First-principles data

LAK on r2SCAN+rVV10 geometries run on WSe2 (2H polytype, P63/mmc) containing 6.7×10²⁰ Br atoms per cm³ on 2.08% of its Se lattice sites, non-SOC calculation, bulk layered phase, ordered array of charge-neutral dopants, undoped lattice constants from r2SCAN+rVV10 (remark: not checked against measurements) finished: impurity potential seen by electrons 0.01 eV from E_C at a crystal momentum transfer of 0.64 Å⁻¹ (rms matrix element × V_cell) = 47 eV Å³
DFT-HSE06 run on monoclinic ZrO2, Cl on the O site adjacent to F in an interstitial position, charge +1, spin 1/2, on the O site with 3 Zr at a mean 2.09 Å, about C1 symmetry, nucleus: Zr with 7 O at 2.06 to 2.26 Å, 2.26 Å from the atom with the most spin (remark: this charge is never the stable one) finished: ⁹¹Zr quadrupole coupling constant C_Q = -19.4 MHz, electric field gradient asymmetry parameter = 0.68, spin density integrated over the atom's Voronoi cell = -0.007 electrons, atomic s spin population ρ_s (PAW sphere) = -0.001 electrons, site-projected net spin of p character (PAW sphere) = -0.001 electrons, integrated d spin density inside the atomic PAW sphere = -0.005 electrons
r2SCAN+rVV10 run on free-standing (001) slab of antipolar orthorhombic (Pbca) HfO2 with 6 cation layers, indexed on a 10.0 × 5.2 × 5.0 Å cell, bare, doped with 2 N for O and 1 O vacancy per 52 Å² cell, dopants in the outermost cation layer (remark: not checked against measurements; the k-mesh can miss a band edge) finished: ionisation energy I for the face near the dopant sites = 5.90 eV, IP (far surface) = 6.96 eV, depth of the conduction band minimum below the vacuum level of the face near the dopants = 2.37 eV, electron affinity χ on the far side of the film = 3.43 eV, theoretical band-gap energy (counting any surface states) = 3.53 eV
rev-vdW-DF2 run on reaction CH3OH* → CH2OH* + H* on Ru(10-15) precovered with 1.2 DMPD per nm², 1.69 nm² cell, dmpd: 2,4-dimethylpentadienyl (remark: this method missed its lab check on clean surfaces' barriers; the clean surface's cell may differ in width) finished: ΔE_TS relative to the clean surface (gas-phase reference for both) = 0.19 eV
B3LYP-D4/C-PCM run on second intermediate formed when F⁻ cleaves the Si-Si bond of Si(SiH3)F2-SiH3 (cluster model of silicon) in water, 4 further explicit waters, etchant at 1 mol/L, associative path; at this point: with the bond broken and a new group on the center finished: Si–Si(leaving group) distance = 4.030 Å
PBEsol ΔSCF on r2SCAN geometries run on 4H-SiC, C-on-Si antisite adjacent to Ge on the Si site, 4H polytype, charge 0, on the Si site with 4 C at 1.89 to 1.90 Å and the Si site with 4 C at 1.88 to 1.89 Å, atom: Ge with 4 C at 1.94 to 2.00 Å, part of the defect (remark: such values missed their lab check) finished: Ge 2p core-level binding energy shift relative to substitutional Ge on the Si site in charge state 0 = -0.03 eV
DFT-HSE06 run on C (Fd-3m), As in an interstitial position, at the lowest point of the migration energy curve (remark: a rival form or path lies close; the same calculation in r2SCAN missed its lab check) finished: defect relaxation volume in charge state -1 at E_F = E_VBM = 22.1 Å^3, relaxation volume at charge -1, Fermi level at the bottom of the conduction band = 21.2 Å^3
DFT-r2SCAN run on β-Si3N4, C on the N site adjacent to a N vacancy defect, N sites with 3 Si ligands, mean bond length 1.73 Å, and 3 Si ligands, mean bond length 1.74 Å, net spin moment 1 μB when the charge is +1 and 0 μB when it is 0, metastable geometry at charge +1 (remark: one charge is never the lowest (negative U); from an extrapolated curve; such barriers missed their lab check, and real ones can be far lower) finished: classical hole capture barrier at charge 0 from the configuration coordinate diagram = 0.04 eV, Marcus barrier height for hole trapping at the defect with charge 0 = 0.04 eV
DFT-r2SCAN run on GaP, S on the P site adjacent to a Ga vacancy defect, minimum-energy configuration at every charge state (remark: not checked against measurements) finished: lowest principal value of the defect elastic dipole, q = -2, Fermi energy at the valence-band maximum (expansion positive) = -6.4 eV, intermediate principal value of the elastic dipole tensor (positive = expansive) for charge state -2, Fermi level at the VBM = -6.4 eV, highest principal component of the elastic dipole tensor, P_max (charge state -2, Fermi level at the valence band maximum, positive for expansion of the host) = -5.8 eV
ωB97X-D3(BJ) run on the transition state of the gas-phase silylation MoH2(EtCp)2 + SiH4 → MoH(EtCp)2(SiH3) + H2, singlet path finished: breaking molybdenum–hydrogen bond distance = 1.80 Å, Mo–H Mayer BO (bond being broken) = 0.43, breaking hydrogen–silicon bond distance = 1.73 Å, H–Si Mayer BO (bond being broken) = 0.55, Mo-Si distance (forming bond) = 2.65 Å, Mayer bond order between the bond-forming Mo and Si atoms = 0.64
r2SCAN on HSE06 geometries run on ZrHfO4 (Pc), Sc on the Hf site adjacent to Y on the Zr site, polar orthorhombic phase, Hf and Zr in alternate (001) planes, charge -1, spin 1/2, about C1 symmetry, nucleus: Hf with 7 O at 2.03 to 2.26 Å, 4.55 Å from the atom with the most spin (remark: this charge is never the stable one; the isotropic part lacks core polarization) finished: isotropic component of the ¹⁷⁷Hf hyperfine tensor = 3.79 MHz, dipolar ¹⁷⁷Hf hyperfine coupling constant T (A∥ = a_iso + 2T) = 1.75 MHz
optB88-vdW on rev-vdW-DF2 geometries run on clean tungsten (110) surface, ordered monolayer of the thiol C18H38S (R-SH → RS* + ½ H2, R = octadecyl), 4.04 molecules/nm², 2 per cell (remark: not checked against measurements; noisy by about 0.05 eV) finished: work function of the bare surface = 5.07 eV
r2SCAN+rVV10 on rescaled r2SCAN geometries run on AlTiN2 (I4_1/amd), Ar bound to the N vacancy, Ar next to 3 Al, 3 Ti and 10 N, vacancy formation included, Ar from Ar gas, removed N referenced to the pure element (remark: not checked against measurements) finished: heat of solution without zero-point correction = 12.39 eV, E_sol incl. r2SCAN ZPE = 12.44 eV
r2SCAN+rVV10 run on surface-hydroxylated α-Al2O3(0001) with bridge-bonded OH at an areal density of 15.3 nm⁻², band of the wag of CH2 bonded to C and Zn (mixed with the rock of CH3 bonded to C; one mode per cell) at the reacting site after the step O-SiMe3* + ZnEt2 → O-ZnEt* + SiMe3Et (earlier: SiMe3(NMe2) binds at O-H and loses NMe2 as HNMe2), supercell cross-section 1.4 nm² (remark: not checked against measurements; the product may have lower forms) finished: I_IR per cell (E ⊥ surface) = 0.0 km/mol
r2SCAN+rVV10 on r2SCAN geometries run on Ir (Fm-3m), decohesion at a (111) layer of germanium atoms substituting for iridium, 3.91 Ge atoms/nm² (1 per 4 primitive surface cells), charge-neutral supercell, cleaved between atomic layers 2.22 Å apart (remark: not checked against measurements) finished: Griffith work of fracture after relaxation (both fracture surfaces together) = 5.17 J m⁻²
LAK on r2SCAN geometries run on non-crystalline In–Ga–Zn oxide with [In]:[Ga]:[Zn] = 4:1:1, 12 Ga atoms, defect-free quenched configuration #7 (remark: such values missed their lab check; a learned potential made the glass) finished: site-averaged absolute value of C_Q for ⁷¹Ga (all Ga sites) = 15.7 MHz, average magnitude of C_Q(⁷¹Ga) for the 9 Ga atoms bonded to 4 O = 15.3 MHz, average magnitude of C_Q(⁷¹Ga) for the 3 Ga atoms bonded to 5 O = 17.0 MHz
RPBE//rev-vdW-DF2 run on reaction TiI4* + H* → TiI3* + HI* on Al-terminated Al3Ti(110) precovered with 17.1 H per nm², cell cross-section 1.4 nm^2 (remark: the surface itself rearranges; the layer rearranges into a higher form than its reference, and a lower one may exist; an adsorbed state may be short-lived; it may split as it lands; close to its periodic image, so may depend on the cell's size; the search may have missed a lower arrangement of the layer) finished: activation barrier with respect to the separately adsorbed reactants = 1.32 eV
binary-encounter-Bethe (BEB) theory on G0W0 levels//ωB97X-D3(BJ) run on gaseous Mo(MeCp)(CO)2, name: dicarbonyl(methylcyclopentadienyl)molybdenum (remark: not checked against measurements) finished: total electron impact ionisation cross-section at 50 eV = 26.3 Å², total electron impact ionisation cross-section at 70 eV = 27.8 Å², total electron impact ionisation cross-section at 100 eV = 27.1 Å², total electron impact ionisation cross-section at 200 eV = 21.7 Å², total electron impact ionisation cross-section at 500 eV = 12.8 Å², total electron impact ionisation cross-section at 1000 eV = 7.81 Å²
RPBE//rev-vdW-DF2 run on loss of one I atom from adsorbed AlCl2I to the surface, forming AlCl2* and I*, on Al-terminated Ni2Al3(10-11) finished: activation energy (E_a) relative to the adsorbed reactant state = 0.27 eV, energy of the activated complex relative to the reactant in the gas phase = -1.62 eV
rev-vdW-DF2 run on Ni-for-Si substitution at one site 0.3 Å below the Si-terminated C49-TiSi2(021) surface, setting with a < c < b (remark: this method missed its lab check on pure metals; the real surface would probably be partly covered by its own adatoms) finished: substitutional incorporation energy of Ni from its ferromagnetic elemental solid, with the displaced Si placed in solid Si = 0.32 eV, energy of segregation from the corresponding site 5.1 Å deep to this site (negative if favorable) = 0.15 eV
PBEsol ΔSCF on r2SCAN geometries run on amorphous Al2O3 capacitor with TaN(001) electrodes and 4.8 excess O atoms per nm², Al atom (bonded to 5 O at 1.75 to 1.99 Å; bonded to the added O; 3.8 Å into the amorphous Al2O3 from the electrode's outer plane) at interstitial O (2.0 Å into the amorphous Al2O3 from the electrode's outer plane) in a stack (remark: atoms' shifts narrowly missed their lab check; one small model of the interface; the stack has a lower, rebuilt form; includes a wider rearrangement of the stack; atoms move off their sites; the shift's zero is unsure by a few tenths of an eV; the frozen core made Al's shifts 12% off in test molecules) finished: Al 2p core-level shift relative to the mean binding energy 3 to 5.5 Å from the metal in defect-free amorphous Al2O3 = -0.71 eV, initial-state contribution to the Al 2p core-level shift relative to the average line 3 to 5.5 Å from the metal in defect-free amorphous Al2O3 = -0.73 eV, Al 2p final-state shift relative to the mean line of defect-free amorphous Al2O3 between 3 and 5.5 Å from the metal = 0.02 eV
PBEsol ΔSCF on r2SCAN+rVV10 geometries run on pristine InP (110) facet, C atom (in C2H6Al; bonded to 3 H and Al; C-Al 1.95 Å) of the adsorbed product of the step AlMe3 → AlMe2* + Me*, coverage 0.68 × 10¹⁴ cm⁻² (remark: not checked against measurements; the product may have lower forms) finished: ΔE_B(C 1s) relative to gaseous Me3Al (reference C bound to 3 H and Al) = -1.19 eV
DFT-r2SCAN run on polar orthorhombic (Pca21) HfO2 with Gd on 6.25% of the cation sites and compensating vacancies on 1.56% of the O sites, (111) film at -1% biaxial strain, one quasi-random Hf30Gd2O63 cell, lowest unconstrained path found for polarization reversal in 32 formula units (remark: not checked against measurements) finished: polarisation switching barrier = 36.8 meV per formula unit
DFT-r2SCAN run on Cu (Fm-3m), pair of substitutional Ag and S atoms on the Cu sublattice, 4.38 Å pair in a 108-site cell, parent sites 4.37 Å apart, 2 host atoms common to both first shells finished: change in relaxation volume upon pair formation = -0.3 Å^3, largest shift in position of any host atom = 0.07 Å, Bader charge on Ag = -0.17 e, shortest Ag-Cu interatomic distance = 2.58 Å, Ag off-site displacement = 0.00 Å, Bader charge on S = -0.75 e
DFT-r2SCAN run on Hf-doped GaN (P63mc, 1.39% of Ga sites substituted, 6.1×10²⁰ cm⁻³), neutral dopants in a periodic supercell, undoped r2SCAN lattice parameters, without SOC (remark: not checked against measurements) finished: E_F − E_C = 0.952 eV
rev-vdW-DF2//r2SCAN+rVV10 run on ZnF2(110) with one added ZnF2 unit, ligand transfer F* + Hhfac → hfac* + HF, which hands hfac to the added Zn atom (originally bonded to 5 F), 1.65 nm² cell (remark: r2SCAN+rVV10 missed its lab check on barriers) finished: E(TS) − E(adsorbed state) = 0.54 eV, E_TS relative to the separated reactants = -0.65 eV, reverse activation barrier relative to the adsorbed products = 0.43 eV
r2SCAN+rVV10 run on a 6-layer stack of BN in Ab Ca Ab Bc Ca Ab stacking, sites lettered from the bottom, anions in capitals finished: in-plane lattice constant held at the single-layer value = 2.498 Å, electrostatic potential step Δφ across the slab (vacuum above minus below) = 374.2 mV, vertical 2D polarization (up is positive) = 3.313 pC/m
DFT-r2SCAN run on AlInP2 (P-4m2), K on the In site (remark: the spin is unsure) finished: unpaired electron number in the q = +1 state = 1, unpaired electron number in the q = -1 state = 1, unpaired electron number in the q = -2 state = 0.0, K local moment for q = +1 (PAW sphere) = 0.02 μ_B, K local moment for q = -1 (PAW sphere) = 0.04 μ_B
ωB97X-D3(BJ) run on exchange reaction YCl3(g) + SiH2Cl2(g) → YHCl2(g) + SiHCl3(g) finished: length of the new yttrium–hydrogen bond in the first reaction product = 1.97 Å, Mayer bond order (MBO) of the newly formed Y–H bond in the first product = 0.95, q_Y (Hirshfeld, product 1) = 0.86 e, interatomic distance R(Si-Cl) of the newly created bond in the second product = 2.03 Å, Si–Cl Mayer bond order in the second product (new bond) = 1.22, Hirshfeld partial charge q(Si) in the second product = 0.35 e
PBE0-D3(BJ)/SMD//B3LYP-D4 run on aqueous oxidation of the Ge-Ge bond of Ge(OGeH3)3-GeH3 (a cluster model of germanium under its native oxide) by peracetic acid, 3 more waters included explicitly, 1 mol dm⁻³ etchant, oxidation proceeds stepwise (remark: this method missed its lab check; B3LYP-D4 and ωB97M-V disagree, so the saddle may be misplaced; ωB97M-V's barriers for Ge and SiGe are far above those from measured etch rates) finished: ΔG‡(25 °C, largest rise from reactants or any earlier minimum) = 91.8 kJ mol⁻¹, log10 of the reaction rate per bond in 1/s from the Eyring equation at 25 °C with 1 M etchant = -3.3
r2SCAN+rVV10 run on initially bare Si0.5Ge0.5(100), with buckled dimers (p(2×2)), after adsorbing 3.3 Cl per nm², 1.23 nm² cell (remark: one random arrangement of the alloy; this method missed its lab check on level shifts) finished: change in the vacuum level from the unmodified surface, with potentials aligned deep in the slab = 0.60 eV
r2SCAN+rVV10//rev-vdW-DF2 run on reaction CoCp2(g) + 4 SiH3Cl(g) → CoSi2(s) + 2 SiCl2(g) + 5 C2H2(g) + 6 H2(g) (remark: this method missed its lab check, putting depositions too far uphill) finished: ΔE_elec of reaction = 12.46 eV, free energy of reaction, ΔG_r, at 200 °C and a partial pressure of 1 bar for each gas = 6.41 eV, free energy of reaction, ΔG_r, at 300 °C and a partial pressure of 1 bar for each gas = 5.30 eV, free energy of reaction, ΔG_r, at 400 °C and a partial pressure of 1 bar for each gas = 4.17 eV